Computed values

Q: What does PBEsol give for B3-type Al$_{0.83}$Sc$_{0.17}$N with Y at 4.17% cation-site occupancy (fully relaxed Al$_{38}$Sc$_8$Y$_2$N$_{48}$ supercell, one special quasi-random structure) (remark: not checked against measurements)?
A: The cell parameter a is 4.490 Å.

Q: What does transition-state theory on optB88-vdW//r²SCAN+rVV10 give for the reaction Ru(C6H6)(chd) → Ru(chd)* + C6H6* (Ru(C6H6)(chd) = (benzene)(1,3-cyclohexadiene)ruthenium) at a full inhibitor layer of bis(dimethylamino)dimethylsilane (bound by SiMe2(NMe2)2 → SiC4H12N* + C2H6N*; 1.1 per nm²) on bare TiN(100) surface (at a gas pressure of 10 Pa, in a 1.78 nm² simulation cell) (remark: not checked against measurements; an unconfirmed saddle; its electronic state is in doubt; with estimated vibrations)?
A: The Arrhenius activation energy of the surface reaction starting from the adsorbed state at 250 °C is 1.68 eV, the common logarithm of the forward reaction rate coefficient (per second, from the adsorbed state) at 250 °C is -3.2, the log10 of the backward rate constant (s⁻¹) at 250 °C is -0.3 and the log₁₀ of the forward reaction rate per surface site (s⁻¹) at 250 °C, back reaction ignored is -9.5.

Q: What does LDA give for wurtzite GaN with Gd on 25% of the cation sites (stress-free, one quasi-random Ga36Gd12N48 cell) (remark: not checked against measurements)?
A: The cell parameter a is 3.318 Å and the cell parameter c is 5.256 Å.

Q: What does DD-PBE0 give for one Cl atom replacing one O atom in amorphous In-Ga-Zn oxide (In:Ga:Zn atomic ratio 2:1:2) (remark: a learned potential made the glass; not checked against measurements; some of its traps are shallow in r2SCAN, and may ionise in a larger cell)?
A: The standard deviation of the ε(+1/-1) transition level across defect sites is 0.52 eV.

Task: estimate the r²SCAN+rVV10 result for a surface Si atom (bonded to 3 Si, and to N of the adsorbate; 0.4 Å below the adsorbate-free surface's top heavy atom) beside reacted SiH3(NiPr2) (split into C6H16NSi (on Si) and H (on Si)) on bare Si(100) in the p(2×2) buckled-dimer reconstruction (θ = 0.85 nm⁻²) (remark: other products may be lower).
Answer: shortest Si–Si bond length 2.35 Å, longest Si–Si bond length 2.39 Å and Si–N bond length to the adsorbate 2.00 Å

Q: What does r²SCAN+rVV10 give for interstitial Zn in 2H-WS2 (P63/mmc) (remark: the spin is unsure; a lower state may be missing)?
A: The unpaired-electron count n$_{unp}$ at a net charge of +2 is 0.0, the unpaired-electron count n$_{unp}$ at a net charge of +1 is 1, the unpaired-electron count n$_{unp}$ at a net charge of 0 is 0.0 and the on-site magnetic moment of Zn in the +1 charge state, integrated over the PAW sphere is 0.16 μB.

Q: What does PBE0-D3(BJ) give for gaseous InBr3(SMe2)?
A: The molecular dipole is 5.98 D, the HOMO eigenvalue is -8.06 eV, the theoretical ε$_{LUMO}$ − ε$_{HOMO}$ is 6.06 eV, the E$_{ZPE}$ is 209.7 kJ mol⁻¹, the S° at T = 298 K is 494 J/(mol K) and the harmonic wavenumber of the most intense infrared absorption is 270 1/cm.

Task: estimate the ωB97X-D3(BJ) result for the gas-phase silylation Rh(acac)3 + SiH4 → Rh(SiH3)(acac)2 + Hacac (Hacac: acetylacetone (enol), acac: acetylacetonate).
Answer: Rh–Si internuclear separation for the new bond in the first-listed product 2.24 Å, Mayer bond order (MBO) of the newly formed Rh–Si bond in the first product 1.11, net atomic charge of Rh in the first product by Hirshfeld partitioning 0.38 e, length of the new hydrogen–oxygen bond in the second reaction product 1.01 Å and Mayer's bond order for the new hydrogen-oxygen bond in the second-listed product 0.86

Task: estimate the B2GP-PLYP-D3(BJ)//ωB97X-D3(BJ) result for the gas-phase dissociative ionization e⁻ + ZnMe(iBu) → ZnMe⁺ + iBu + 2 e⁻ (remark: not checked against measurements).
Answer: thermochemical onset at 0 K 10.18 eV

Q: What does RPBE + Boltzmann transport give for Pb (Fm-3m) (remark: the lattice has imaginary phonons at 295 K in one or more functionals)?
A: The intrinsic (phonon-limited) resistivity ρ at 295 K is 15.8 uOhm cm, the intrinsic (phonon-limited) resistivity ρ at 373 K is 20.0 uOhm cm and the intrinsic (phonon-limited) resistivity ρ at 673 K is 36.2 uOhm cm.

Q: What does HSE06 give for O vacancy in the vicinity of the a-In$_3$GaZn$_2$O$_8$/a-Al$_2$O$_3$ interface (distance from interface 1 into the amorphous Al$_2$O$_3$: 1.3 Å) (remark: one site in one model; one charge is only metastable; this method missed its lab check)?
A: The +1/0 CTL referenced to the VBM of amorphous In$_3$GaZn$_2$O$_8$ is 2.71 eV.

Q: What does HSE06 + Boltzmann transport with a constant relaxation time give for Chevrel-phase Mo$_3$Te$_4$ (after r2SCAN structural relaxation) (remark: the same calculation in r2SCAN missed its lab check on Hall coefficients for a constant mean free path; its Fermi surface is small, so slight doping could change this greatly; this method found a gap on its coarse mesh, which may be false; the mean Hall coefficient's sign depends on the scattering that is assumed)?
A: The weak-field ordinary Hall coefficient at 295 K with the magnetic field along the a axis is -48.1 ×10⁻¹⁰ m³/C, the low-field ordinary Hall coefficient R$_H$ at 295 K for B ∥ c is 15.8 ×10⁻¹⁰ m³/C and the ordinary R$_H$ at 295 K (low-field limit, directional average, negative if electron-like) is -26.8 ×10⁻¹⁰ m³/C.

Task: estimate the r²SCAN+rVV10 result for a surface Al atom (bonded to 5 O; 1.6 Å below the adsorbate-free surface's top heavy atom) beside reacted WF6 (split into F4W (on Al and O) and 2 × F (on Al)) on pristine (0001) facet of α-phase Al$_2$O$_3$ (θ = 0.73 nm⁻²) (remark: other products may be lower).
Answer: shortest Al–O bond length 1.75 Å and longest Al–O bond length 2.12 Å

Task: estimate the rev-vdW-DF2//r²SCAN+rVV10 result for the reaction [C2H3O2]* + AlMe2(OiPr) → Me* + [C2H3O2]AlMe(OiPr)* (AlMe2(OiPr) = isopropoxodimethylaluminium) at a full inhibitor layer of acetic acid (bound by AcOH → C2H3O2* + ½ H2; 7.4 per nm²) on bare W(110) (1.48 nm² cell) (remark: not checked against measurements).
Answer: reaction energy from the separated reactants to the adsorbed products 0.61 eV

Task: estimate the r2SCAN result for a H$_{O}$ center in α-quartz O$_2$Si (P3$_2$21, no. 154).
Answer: unpaired-electron count n$_{unp}$ at a net charge of +1 0.0, unpaired-electron count n$_{unp}$ at a net charge of 0 1, unpaired-electron count n$_{unp}$ at a net charge of -1 0.0 and on-site magnetic moment of H in the 0 charge state, integrated over the PAW sphere 0.00 μB

Q: What does transition-state theory on optB88-vdW//r²SCAN+rVV10 (no better than guessing on published processes) give for the initial uptake of dicarbonyl(cyclopentadienyl)cobalt after the inhibitor aniline (100 Pa; a layer with a one-molecule gap in each cell wherever it stays) on bare Ru(0001) surface versus a methylated amorphous SiO$_2$ surface used to model SiOCH, with 2.8 Si-CH$_3$ and 1.4 OH per nm² (10 Pa precursor partial pressure) (remark: r2SCAN+rVV10 missed its lab check on sticking probabilities; first steps on ideal surfaces, not a film's selectivity; one patch of a glass that a learned potential made; the slab may have a lower form; this approach missed its lab check on selectivity; uptake on Ru(0001) may be too high; uptake on SiOCH is rough)?
A: The base-10 logarithm of the uptake rate on Ru(0001) relative to SiOCH at 150 °C is 15.0, the base-10 logarithm of the uptake rate on Ru(0001) relative to SiOCH at 250 °C is 12.6 and the base-10 logarithm of the uptake rate on Ru(0001) relative to SiOCH at 350 °C is 11.3.